DFT results

Calculations on Si (space group Fd-3m) (in tension along [110], other stresses relaxed) with r2SCAN yield a length of the most stretched Si–Si bond at 0% tensile strain of 2.356 Å, a length of the most stretched Si–Si bond at 1% tensile strain of 2.365 Å, a length of the most stretched Si–Si bond at 2.5% tensile strain of 2.378 Å, a length of the most stretched Si–Si bond at 5% tensile strain of 2.403 Å, a length of the most stretched Si–Si bond at 7.5% tensile strain of 2.429 Å and a length of the most stretched Si–Si bond at 10% tensile strain of 2.456 Å. With r2SCAN, we obtain for tungsten disilicide (space group I4/mmm) (C11b structure, in uniaxial strain normal to (110), lateral lattice held) a length of the most stretched Si–Si bond at 0% tensile strain of 2.628 Å, a length of the most stretched Si–Si bond at 1.2% tensile strain of 2.653 Å, a length of the most stretched Si–Si bond at 3% tensile strain of 2.691 Å, a length of the most stretched Si–Si bond at 6% tensile strain of 2.751 Å and a length of the most stretched Si–Si bond at 9% tensile strain of 2.813 Å. Calculations on cobalt disilicide (space group Fm-3m) (fluorite-type structure, in compression along [100], other stresses relaxed) with r2SCAN (remark: past the first instability in r2SCAN) yield a separation r(Si–Si) of the neighboring atoms pulled apart most under compression to 14% strain of 2.801 Å, a separation r(Si–Si) of the neighboring atoms pulled apart most under compression to 16% strain of 2.823 Å, a separation r(Si–Si) of the neighboring atoms pulled apart most under compression to 18% strain of 2.846 Å, a separation r(Si–Si) of the neighboring atoms pulled apart most under compression to 20% strain of 2.868 Å, a separation r(Si–Si) of the neighboring atoms pulled apart most under compression to 22% strain of 2.893 Å and a separation r(Si–Si) of the neighboring atoms pulled apart most under compression to 24% strain of 2.922 Å.